DFT results

Calculations on trichromium silicide deposited on silicon(001), with segregated P with r2SCAN with HSE06 band edges (remark: this method failed its lab check) yield an electron barrier height of 0.51 eV and a hole barrier height of 0.61 eV.
With r2SCAN+rVV10, we obtain for magnesium heptaboride (010) grown on sodium pentasulfide (110) an interface separation energy of 2.58 J m-2, a closest atomic contact across the interface of 1.86 Å and an interfacial dipole of 0.09 eV.
Calculations on platinum diselenide (0001) grown on hafnium disilicide (001) with r2SCAN+rVV10 yield an interface separation energy of 0.77 J m-2, a closest atomic contact across the interface of 2.23 Å and a contact potential difference (CPD) of 0.49 eV.
Calculations on Pm-3m YAg(100) on Cmc21 Mg2PN3(100) with r2SCAN+rVV10 yield a closest atomic contact across the interface of 2.29 Å and an interfacial dipole of 1.73 eV.
Calculations on P63/mmc Nb2AlC(0001) on Fm-3m MgO(100) with r2SCAN+rVV10 (remark: this method failed a lab check: work of separation) yield an interface separation energy of 0.93 J m-2.
Calculations on GST124(0001) grown on potassium phosphide (0001) with r2SCAN+rVV10 yield an interface separation energy of 0.47 J m-2, a closest atomic contact across the interface of 3.41 Å and an interfacial dipole of 2.15 eV.
With r2SCAN+rVV10, we obtain for W-terminated tungsten carbide (0001) covered by tin(100) a work of interfacial separation per unit area of 3.09 J m-2, a work of adhesion (capped at twice the metal surface energy) of 1.19 J m-2, a Young contact angle θY of 0 degrees and an interface spacing of 2.38 Å.
Calculations on an argon(110)/yttrium orthoferrite (100) heterostructure with r2SCAN+rVV10 with HSE06 band edges yield a hole barrier from Ar into YFeO₃ of -4.49 eV and an electron barrier from YFeO₃ into Ar of 2.30 eV.
Calculations on Ge_Si substitutional defect at the Si(001)/C49-TiSi₂(010) interface (1.69×10¹⁴ cm⁻²) with hybrid DFT (HSE06) (remark: the contact is strongly strained; an idealized interface; the same calculation in r2SCAN failed its lab check) yield a dopant segregation energy (interface minus Si bulk) of -0.13 eV, an interface segregation energy relative to bulk C49-TiSi₂ of -0.48 eV and an energy change on moving the impurity from the interior of Si to the interior of C49-TiSi₂ of 0.35 eV.
Calculations on a bismuth scandate (010)/trigonal silicon nitride (101̄0) heterostructure with r2SCAN+rVV10 with HSE06 band edges yield a hole barrier from BiScO₃ into Si₃N₄ of -0.28 eV and an electron barrier from Si₃N₄ into BiScO₃ of -2.84 eV.
With a dielectric-dependent hybrid+SOC, we obtain for the junction between LaSc₀.₇₅Al₀.₂₅O₃ and potassium tantalate grown on SrTiO₃(001) a hole barrier from LaSc0.75Al0.25O3 into KTaO3 of 0.285 eV, a computed bandgap of LaSc0.75Al0.25O3 of 6.288 eV and a computed bandgap of KTaO₃ of 3.854 eV.
With HSE06+SOC, we obtain for Al0.8125Ga0.1875As/In0.3125Ga0.6875P on GaAs(001) an electron barrier from Al₀.₈₁₂₅Ga₀.₁₈₇₅As into In₀.₃₁₂₅Ga₀.₆₈₇₅P of 0.042 eV, a hole barrier from Al₀.₈₁₂₅Ga₀.₁₈₇₅As into In₀.₃₁₂₅Ga₀.₆₈₇₅P of -0.049 eV, a computed bandgap of Al₀.₈₁₂₅Ga₀.₁₈₇₅As of 1.967 eV and a computed bandgap of In₀.₃₁₂₅Ga₀.₆₈₇₅P of 1.960 eV.